First-principles data

- NaCl-type NaI: r2SCAN+rVV10 mean on-site force constant Φii of Na 24 N/m, mean on-site force constant Φii of I 34 N/m
- BiMnO(PO4) (P21/c, No. 14): r2SCAN+U single-axis rms displacement u_rms (Bi, 298 K) 0.082 Å, single-axis rms displacement u_rms (Mn, 298 K) 0.087 Å, single-axis rms displacement u_rms (P, 298 K) 0.075 Å, single-axis rms displacement u_rms (O, 298 K) 0.102 Å